Simulation summary

1. MoS$_3$TeV (No. 6), 2D sheet, 2 layers: PBE+D3(BJ) nearest-neighbor distance averaged over all atoms 2.409 Å, out-of-plane distance between the outermost atoms 9.729 Å, average interlayer spacing 6.261 Å
2. Ag$_2$Ni$_3$Sn$_2$ (No. 12), (001) surface, 14.9 Å film: PBEsol nearest-neighbor distance averaged over all atoms 2.519 Å, film thickness t from the outermost nuclear positions 13.19 Å, minimum distance between any two atoms 2.417 Å
3. Al$_2$GaInSe$_3$Te (No. 8), 2D sheet, 4 layers: PBE+D3(BJ) nearest-neighbor distance averaged over all atoms 2.497 Å, out-of-plane distance between the outermost atoms 29.95 Å, average interlayer spacing 8.257 Å
4. SSeSn$_2$ (No. 11), 2D sheet, 1 layer: rev-vdW-DF2 nearest-neighbor distance averaged over all atoms 2.685 Å, out-of-plane distance between the outermost atoms 8.478 Å, lattice parameter a 4.144 Å, lattice constant b 4.371 Å
5. La$_2$O$_6$W (No. 148), (11$\bar{2}$0) surface, 6.4 Å film: PBE nearest-neighbor distance averaged over all atoms 2.004 Å, film thickness t from the outermost nuclear positions 5.791 Å, minimum distance between any two atoms 1.829 Å
6. Cu$_2$MoTi (No. 31), (010) surface, 9.6 Å film: PBE nearest-neighbor distance averaged over all atoms 2.540 Å, film thickness t from the outermost nuclear positions 7.906 Å, minimum distance between any two atoms 2.444 Å
7. CsBiF6, (11-20) film, about 8 Å thick, with Br for the outermost F: PBEsol nearest-neighbor distance averaged over all atoms 2.220 Å, out-of-plane distance between the outermost atoms 9.032 Å, substituent–host nearest-neighbor distance in the film 2.561 Å
8. SSeZn$_2$ (No. 156), (11$\bar{2}$0) surface, 7.8 Å film: PBEsol nearest-neighbor distance averaged over all atoms 2.301 Å, film thickness t from the outermost nuclear positions 6.379 Å, minimum distance between any two atoms 2.239 Å
9. rutile VO2 (P42/mnm), (001) surface, 7.1 Å film: PBE nearest-neighbor distance averaged over all atoms 1.840 Å, film thickness t from the outermost nuclear positions 5.685 Å, minimum distance between any two atoms 1.772 Å
10. Zr5C2N3 (C2/m), (100) surface, 3.6 Å film: PBEsol nearest-neighbor distance averaged over all atoms 2.135 Å, film thickness t from the outermost nuclear positions 3.023 Å, minimum distance between any two atoms 2.124 Å
11. tetragonal WSi2 (I4/mmm), (001) surface, 15.6 Å film: PBEsol nearest-neighbor distance averaged over all atoms 2.565 Å, film thickness t from the outermost nuclear positions 14.19 Å, minimum distance between any two atoms 2.529 Å
12. β-MnNi, (110) surface, 6.2 Å film: PBE nearest-neighbor distance averaged over all atoms 2.480 Å, film thickness t from the outermost nuclear positions 4.197 Å, minimum distance between any two atoms 2.429 Å